Simulation summary

PBEsol run on NbTi3Si4 (space group Pm) finished: mean distance between the niobium site and the 7 closest atoms = 2.631 Å
PBEsol run on monoclinic hafnium niobium oxide (HfNbO4) (space group Pc) finished: mean distance between the niobium site and the 7 closest atoms = 2.096 Å